CoCu5 (P2/m, #10); HSE06 (remark: doubtful: it includes the strain energy of another functional's geometry); E_form 0.06 eV atom⁻¹
Ta2MoCo9 (R3m, #160); LDA; V/N 11.1 Å³ per atom
SrCaO2 (P-3m1); MACE-MPA-0 (machine-learned potential); bulk modulus 94 GPa
Pd2Co13 (P-1, #2); PET-OMat-S (machine-learned potential); V/N 11.5 Å³ per atom